With r²SCAN+rVV10, we obtain for the reaction Si-OH + CH3OH → Si-OCH3 + H2O of one molecule with one Si-OH bond in amorphous SiO2 with one OH group to six Si (modelled as Si36O75H6) (at one 1.62 Å bond picked for a low product, with the attacked Si bonded to 4 O, and the leaving O to 1 H and 1 Si at an angle of 115° to the bond, at the transition state) (remark: the glass is a bond-switching model) a ν_imag (rest of the glass frozen) of 804 cm-1, a Si–O distance for the scissile bond (attacked to departing atom) of 1.80 Å, a distance from the molecule-derived O to the attacked Si site of 1.82 Å, an O(molecule)–H(transferred) distance of 1.32 Å and an O(leaving)–H(transferred) distance of 1.13 Å.

With r²SCAN+rVV10, we obtain for the reaction Ge-Se + H2S → Ge-SH + H-Se of one molecule with one Ge-Se bond in vitreous GeSe₂ (at one 2.44 Å bond picked for a low transition state, with the attacked Ge bonded to 2 Se, and the leaving Se to 2 Ge at an angle of 94° to the bond, at the transition state) (remark: a learned potential made the glass; the attacked bond doesn't fully break) a ν_imag (rest of the glass frozen) of 393 cm-1, a Ge–Se distance for the scissile bond (attacked to departing atom) of 2.62 Å, a distance from the molecule-derived S to the attacked Ge site of 2.42 Å, a S(molecule)–H(transferred) distance of 1.86 Å and a Se(leaving)–H(transferred) distance of 1.61 Å.